Simulation summary

| crystal | space group | lab value | theory | result |
|---|---|---|---|---|
| Cs2PbSnF6 | R3 | - | the Bethe-Salpeter equation (on r²SCAN's bands) | lowest singlet exciton binding energy from the Bethe–Salpeter equation 0.858 eV; energy of the first bright exciton relative to the lowest singlet exciton 0.000 meV; total oscillator strength of the lowest bright exciton 4.94 per nm³; f<sub>osc</sub> (first bright exciton, optimal polarization) 7.4 per nm³; exciton singlet–triplet splitting 842.9 meV |
| Cu<sub>2</sub>TiGa | Fm-3m, No. 225 | - | r²SCAN+rVV10 | E<sub>form</sub> -0.3 eV per atom |
| CaRh<sub>3</sub>B<sub>2</sub> | P6/mmm, No. 191 | - | linear response in PBEsol | electron-phonon interaction constant λ 0.13 |
| indium(III) selenide (In<sub>2</sub>Se<sub>3</sub>) | P31m, No. 157 | In2Se3 (phase not stated): smallest direct gap = 1.42 eV (direct) | HSE06 | theoretical minimum direct band gap 0.79 eV |